Crystal & Symmetry & Case & Functional & Remark & Result \\
\hline
Ti segregant at the coincidence interface between Cu(111) and β-Si$_{3}$N$_{4}$(0001) & - & one solute per 0.50 nm² of interface, lattice-matched at 9:1 surface cells with a 0° twist, mismatch strain of -0.3% and -0.3% taken up by Si$_{3}$N$_{4}$ & PBEsol & the same calculation in r2SCAN missed its lab check; an idealized interface, with no sites tried inside the Si3N4; the conductor would break within itself first; the fracture surfaces are metastable & Rice-Wang change in work of separation per solute atom, solute on the Cu fracture surface (negative if embrittling) 0.66 eV \\
an isolated pair of neutral Rh and Hg atoms & - & lowest electronic state found, spin-unrestricted & scalar-relativistic r²SCAN & - & ⟨S²⟩ at 0.9 Å 0.77; ⟨S²⟩ at 1 Å 0.84; ⟨S²⟩ at 1.1 Å 8.76; ⟨S²⟩ at 1.2 Å 2.17; ⟨S²⟩ at 1.3 Å 1.32; ⟨S²⟩ at 1.4 Å 0.84 \\
free-standing (001) slab of polar orthorhombic (Pca21) HfO$_{2}$ with 6 cation layers & - & polar axis c, 1×2 cell, with 2 × (OH⁻ added on the positive face and H⁺ added on the negative face), doped with 1 N for O and 1 F for O per 52 Å² cell, dopants in the middle layers & LDA on r²SCAN+rVV10 geometries & not checked against measurements; sensitive to the arrangement of H; its sign can depend on which middle layer the dopants took & doping-induced change in the vacuum level difference (positive polar surface minus negative polar surface) -0.24 eV \\
InMe3 adsorbed on hydroxylated anatase TiO2(001), with 4.7 terminal OH per nm² & - & coverage 0.78 per nm², intact & RPA@PBEsol//r²SCAN+rVV10 & not checked against measurements; the real surface's reconstruction is left out & binding energy to the surface (negative if bound) -0.81 eV \\
Cu & Fm-3m & Al-Ti pair (Al on Cu's site and Ti on Cu's site), 108-site supercell, 4.41 Å apart, on lattice sites 4.37 Å apart, sharing 2 host neighbours & r2SCAN & - & minimum Ti-Cu distance 2.56 Å; offset Δr(Ti) from the lattice site 0.02 Å \\
WO3 & P21/c & interstitial K, in the growth that favours it most, with chemical potentials relative to the elements of -3.17 eV for K & r²SCAN with HSE06 band edges & a lower state may be missing; not checked against measurements & defect formation energy ΔH$_{D}$,q (q = +1, E$_{F}$ = E$_{V}$) -1.61 eV; defect formation energy E^f for a mid-gap Fermi level -0.06 eV \\
formation of CHCHCHC* and an adsorbed hydrogen atom from CH$_{2}$CHCHC* on silicon-terminated C49-type TiSi$_{2}$(021) (Miller indices for a < c < b) & - & - & r²SCAN+rVV10//rev-vdW-DF2 & not checked against measurements & reaction energy with each species adsorbed separately 0.12 eV \\
reaction Ti(CH3CH(CH3)O)(NH3)* → Ti(CH3CH(CH3)O)(NH2)* + H* on N/Ti-terminated TiN(100) & - & - & rev-vdW-DF2 & the barrier may be too low, as DFT didn't follow the whole path & transition-state N–H bond length for the bond being broken 1.31 Å; ν$_{imag}$ of the transition state (magnitude, slab frozen) 1148 cm-1; total net Bader charge of the adsorbed species in the TS geometry 0.21 e; change in forward activation energy on including zero-point energy -0.15 eV \\